Calculated properties

r²SCAN with semicore states gives an O atom (bonded to 1 In, 1 Ga and 2 Zn at 1.90 to 2.28 Å) in amorphous In-Ga-Zn oxide (In:Ga:Zn = 1:3:6) (defect-free, quenched sample 5) (remark: such values missed their lab check; a learned potential made the glass) a nuclear quadrupole coupling constant C_Q of ¹⁷O of -2.03 MHz.